Simulation summary

GFN1-xTB (tight binding) gives tetragonal ZrSi5N8 in I-4 (-1.6% uniaxial strain along [100]) a volume per atom of 11.0 Å3/atom.

DFT (PBEsol) predicts that monoclinic In4Al2P3As3 in Cm has a lowest zone-center optical phonon frequency (negative if imaginary) of 42.84 cm-1.

PBE+D3(BJ) predicts that monoclinic AlB7N8 in Cm (at 4 GPa) (remark: doubtful) has a direction-averaged hole mass m_h (harmonic mean) of 1.092 m_e.

DFT (r2SCAN) predicts that tetragonal La2FeScO6 in P4/mmm (at 10 GPa) has a theoretical E_gap of 0.00 eV.

DFT (PBEsol) predicts that an isolated sheet of ordered Ge0.5Sn0.5S0.5Se1.5 has a mean nearest-neighbor separation of 2.536 Å, an out-of-plane distance between the outermost atoms of 3.156 Å, a lattice parameter a of 3.644 Å, a length of lattice vector b of 6.320 Å and an avg. NN distance at the Ge site (6 neighbors) of 2.537 Å.

DFT (r2SCAN) gives an isolated sheet of ordered WS0.5Se1.5 (remark: doubtful) an electron affinity χ of 3.91 eV.

DFT (PBE) gives rhombohedral WReS4 in R3m (at 1.5 GPa) a density of states within about 0.2 eV of the Fermi energy of 0.613 states/eV per atom.

MACE-MPA-0 (machine-learned potential) gives hexagonal ordered NbSe0.5S0.5 in P-6m2 a volume per atom of 16.6 Å3/atom.

DFT (r2SCAN) predicts that trigonal Sr3MnGe5O14 in P321 has a magnetic moment per atom of 0.22 μB/atom.

DFT (LDA) gives MgAl2 in P-3m1 (on the lattice of CdAl2) (remark: without LO-TO splitting) a highest phonon wavenumber at q = 0 (without LO–TO splitting) of 259 cm-1.

PET-MAD-S 1.6 (machine-learned potential) gives 2H-silicon carbide in P6_3mc (started as wurtzite) a relative energy vs. the sphalerite-type polymorph of 12.76 meV per atom.

DFT (PBE) gives tetragonal PtCoB2 in I-4m2 (+1.5% biaxial strain in the (001) plane) a lattice strain perpendicular to the (001) planes of -1.660 %.